PET-OMat-S (machine-learned potential) run on HfPtPd2 (I4/mmm), (100) surface, 4.0 Å film finished: γ_surf = 1.86 J/m2
DFT (r2SCAN) run on ScCu4P2 (11-20) surface (R-3m, No. 166), 7.8-Å-thick slab finished: γ_surf = 1.19 J/m2
hybrid DFT (HSE06) run on CaCoNi2Ga4 (11-20) surface (R-3m, No. 166), 10.0-Å-thick slab (remark: doubtful: it includes the strain energy of another functional's geometry) finished: γ_surf = 1.27 J/m2
DFT-LDA run on Ti2WB2 (P4/mbm), (100) surface, 6.0 Å film (remark: doubtful: it includes the strain energy of another functional's geometry) finished: γ_surf = 3.77 J/m2
MACE-MPA-0 (machine-learned potential) run on HfNbCSn (11-20) surface (P6_3mc, No. 186), 8.1-Å-thick slab finished: γ_surf = 1.87 J/m2
DFT (PBEsol) run on Ta3Mo (100) surface (C2/m, No. 12), 4.6-Å-thick slab finished: γ_surf = 2.81 J/m2
DFT (PBEsol) run on Fe2CoPt2Ni (110) surface (P4mm, No. 99), 5.6-Å-thick slab finished: γ_surf = 2.52 J/m2
EAM (force field) run on Fe6Co (R-3), (11-20) surface, 10.5 Å film finished: γ_surf = 1.68 J/m2
SevenNet-l3i5 (machine-learned potential) run on Ti5MoZn4 (110) surface (P4/mmm, No. 123), 4.5-Å-thick slab finished: γ_surf = 1.34 J/m2
DFT (r2SCAN) run on Na6AsBi (11-20) surface (P-6m2, No. 187), 13.1-Å-thick slab finished: γ_surf = 0.40 J/m2
DFT (PBEsol) run on Ti4VBi2 (100) surface (I4/mcm, No. 140), 10.4-Å-thick slab finished: γ_surf = 1.50 J/m2
DFT (PBEsol) run on Ra2YMoO6 (110) surface (Fm-3m, No. 225), 11.9-Å-thick slab finished: γ_surf = 1.25 J/m2
SevenNet-l3i5 (machine-learned potential) run on SrGaP (Pnma), (010) surface, 9.1 Å film finished: γ_surf = 0.64 J/m2
DFT (PBEsol) run on V3Ni2 (110) surface (I4/mmm, No. 139), 3.5-Å-thick slab finished: γ_surf = 2.85 J/m2
r²SCAN+SOC run on Ta2VC2 (R-3m), (11-20) surface, 6.1 Å film (remark: doubtful: it includes the strain energy of another functional's geometry) finished: γ_surf = 3.59 J/m2
MACE-MPA-0 (machine-learned potential) run on Rh5AgIn4 (101) surface (P4/mmm, No. 123), 9.4-Å-thick slab finished: γ_surf = 1.67 J/m2
HISS+SOC run on HfZrB4 (P6/mmm), (11-20) surface, 6.3 Å film (remark: doubtful: it includes the strain energy of another functional's geometry) finished: γ_surf = 4.00 J/m2
DFT (r2SCAN) run on VMo4 (100) surface (C2/m, No. 12), 6.3-Å-thick slab finished: γ_surf = 3.16 J/m2
DFT (PBEsol) run on TaRuCo2 (100) surface (I4/mmm, No. 139), 5.5-Å-thick slab finished: γ_surf = 3.30 J/m2
DFT (r2SCAN) run on MgFeF4 (001) surface (C2/c, No. 15), 3.6-Å-thick slab finished: γ_surf = 0.58 J/m2
DFT (PBEsol) run on Mg2Y6C (001) surface (C2/m, No. 12), 11.4-Å-thick slab finished: γ_surf = 1.01 J/m2
hybrid DFT (HSE06) run on PdAgF4 (P21/c), (001) surface, 8.4 Å film (remark: doubtful: it includes the strain energy of another functional's geometry) finished: γ_surf = 0.24 J/m2
MACE-MPA-0 (machine-learned potential) run on MnFe2Ni3 (110) surface (C2/m, No. 12), 9.3-Å-thick slab finished: γ_surf = 2.59 J/m2
PBEsol+SOC run on UGe3 (111) surface (Pm-3m, No. 221), 7.2-Å-thick slab finished: γ_surf = 1.35 J/m2